Simulation summary

1. orthorhombic GaAl2BAs4 (Pmm2), neutral B_{Ga} defect, 64-atom cell, from the pure elements: r²SCAN ΔEf 1.7 eV
2. tetragonal Y4Rh3Au (P4/mmm), neutral Va_{Y} defect (8-fold site), 32-atom cell, from the pure elements: GGA-PBEsol ΔEf 3.6 eV
3. trigonal Ba3MnSn2O9 (P-3m1), neutral Va_{Sn} defect, 30-atom cell, from the pure elements: HSE (remark: doubtful: it includes the strain energy of another functional's geometry) ΔEf 10.3 eV
4. tetragonal MgPd2Ga (P4/mmm), neutral Ga_{Pd} defect, 32-atom cell, from the pure elements: HSE (remark: doubtful: it includes the strain energy of another functional's geometry) ΔEf 1.5 eV
5. monoclinic Cu11Sb3 (Pm), neutral Va_{Sb} defect (site 2 of 3), 28-atom cell, Cu-rich: GGA-PBEsol ΔEf 1.9 eV
6. GaAl3As4 (R3m), neutral As vacancy (site 8 of 8), 48-atom cell, from the pure elements: r²SCAN+rVV10 ΔEf 4.4 eV
7. hexagonal Ba3In3Ga2 (P63/mmc), neutral Va_{In} defect, 32-atom cell, from the pure elements: HSE (remark: doubtful: it includes the strain energy of another functional's geometry) ΔEf 1.6 eV
8. Mg6NiO8 (Fm-3m), neutral Ni-on-Mg antisite, 30-atom cell, from the pure elements: r²SCAN ΔEf 3.6 eV
9. tetragonal LaCoGeN (P4/nmm), neutral Va_{Co} defect, 32-atom cell, from the pure elements: r²SCAN+rVV10 ΔEf 1.4 eV
10. monoclinic Ga2Al2AsSb3 (Cm), neutral As_{Sb} defect (site 5 of 6), 48-atom cell, from the pure elements: DFT-LDA (remark: doubtful: it includes the strain energy of another functional's geometry) ΔEf -0.3 eV
11. hexagonal KLiSO4, neutral Va_{O} defect (2-fold site), 42-atom cell, from the pure elements: vdW-DF-C09 (remark: doubtful: it includes the strain energy of another functional's geometry) ΔEf 2.9 eV
12. rhombohedral Pd2AuSn4 (R-3m), neutral Au_{Pd} defect, 28-atom cell, from the pure elements: r²SCAN ΔEf 0.9 eV
13. tetragonal TiWRh3Co3 (P-4m2), neutral W_{Rh} defect (next to 4 Co, 4 Rh and 4 Ti), 32-atom cell, from the pure elements: GGA-PBEsol ΔEf 1.6 eV
14. rhombohedral Na2TlBiI6 (R3), neutral H_{i} defect, 30-atom cell, from the pure elements: HSE ΔEf 1.6 eV
15. orthorhombic MoIrSi (Pnma), neutral Mo_{Ir} defect, 24-atom cell, from the pure elements: GGA-PBEsol ΔEf 1.5 eV
16. tetragonal Mg4NbPd5 (P4/mmm), neutral Va_{Pd} defect (site 2 of 3), 40-atom cell, from the pure elements: LAK (remark: doubtful: it includes the strain energy of another functional's geometry) ΔEf 2.0 eV